Simulation summary

## gas-phase reaction TeMe(NCO) → TeMe + NCO
ωB97M(2)//PBE0-D3(BJ) results
remark: not checked against measurements; spin-orbit coupling is treated only roughly
bond dissociation enthalpy at 298 K: 256.5 kJ mol⁻¹

## gas-phase reaction AlCl2(OtBu) → AlCl2 + OtBu
ωB97M(2)//PBE0-D3(BJ) results
remark: not checked against measurements
bond dissociation enthalpy at 298 K: 481.2 kJ mol⁻¹

## gas-phase reaction In(dmp) → In + dmp, dmp: 3-dimethylaminopropyl
ωB97M-V//PBE0-D3(BJ) results
remark: not checked against measurements; spin-orbit coupling is treated only roughly
bond dissociation enthalpy at 298 K: 240.3 kJ mol⁻¹
Gibbs free energy of reaction at 298 K and 1 bar: 198 kJ mol⁻¹
Gibbs free energy of reaction at 500 K and 1 bar: 168 kJ mol⁻¹
Gibbs free energy of reaction at 700 K and 1 bar: 138 kJ mol⁻¹

## gas-phase reaction LiH → Li + H
r2SCAN-D4//PBE0-D3(BJ) results
remark: not checked against measurements
bond dissociation enthalpy at 298 K: 227.5 kJ mol⁻¹

## gas-phase reaction SiH3(NHiPr) → SiH3 + NHiPr
PBE0-D3(BJ) results
remark: not checked against measurements
bond dissociation enthalpy at 298 K: 384.6 kJ mol⁻¹
entropy of reaction at 298 K and 1 bar: 169 J/(mol K)

## gas-phase reaction Ru(acac)2 → Ru(acac) + acac, acac: acetylacetonato
ωB97M-V//PBE0-D3(BJ) results
remark: not checked against measurements; a ground state's spin is unsure
bond dissociation enthalpy at 298 K: 429.6 kJ mol⁻¹
Gibbs free energy of reaction at 298 K and 1 bar: 366 kJ mol⁻¹
Gibbs free energy of reaction at 500 K and 1 bar: 321 kJ mol⁻¹
Gibbs free energy of reaction at 700 K and 1 bar: 276 kJ mol⁻¹

## gas-phase reaction Ti(SiCl3)Cl3 → TiCl3 + SiCl3
ωB97M-V//PBE0-D3(BJ) results
remark: not checked against measurements
bond dissociation enthalpy at 298 K: 157.8 kJ mol⁻¹
Gibbs free energy of reaction at 298 K and 1 bar: 104 kJ mol⁻¹
Gibbs free energy of reaction at 500 K and 1 bar: 63 kJ mol⁻¹
Gibbs free energy of reaction at 700 K and 1 bar: 23 kJ mol⁻¹

## gas-phase reaction WOCl4(NCMe) → WOCl4 + MeCN, NCMe: acetonitrile
ωB97M(2)//PBE0-D3(BJ) results
remark: this method missed its lab check
bond dissociation enthalpy at 298 K: 67.6 kJ mol⁻¹

## the gas-phase reaction WOCl4(PH3) → WOCl4 + PH3
ωB97M(2)//PBE0-D3(BJ) results
remark: this method missed its lab check
bond dissociation enthalpy at 298 K: 46.8 kJ mol⁻¹

## the gas-phase reaction AlMe3(NCMe) → AlMe3 + MeCN, NCMe: acetonitrile
PBE0-D3(BJ) results
remark: this method missed its lab check
bond dissociation enthalpy at 298 K: 72.0 kJ mol⁻¹
entropy of reaction at 298 K and 1 bar: 148 J/(mol K)

## gas-phase reaction ZnCl(NEtMe) → ZnCl + NEtMe
PBE0-D3(BJ) results
remark: not checked against measurements
bond dissociation enthalpy at 298 K: 266.8 kJ mol⁻¹
entropy of reaction at 298 K and 1 bar: 166 J/(mol K)

## gas-phase reaction InHBr2 → InHBr + Br
r2SCAN-D4//PBE0-D3(BJ) results
remark: not checked against measurements
bond dissociation enthalpy at 298 K: 327.5 kJ mol⁻¹